At the PET-OMAD-S (machine-learned potential) level, K3AgBr4 in No. 221 (remark: doubtful: the cell and its end members may not have kept one structure) shows an energy of mixing from AgBr and KBr in the Fm-3m structure of 72.24 meV/atom.

According to PET-OMAD-S (machine-learned potential), KAg3Br4 in Pm-3m (remark: doubtful: the cell and its end members may not have kept one structure) has an energy of mixing from AgBr and KBr in the Fm-3m structure of 76.72 meV/atom.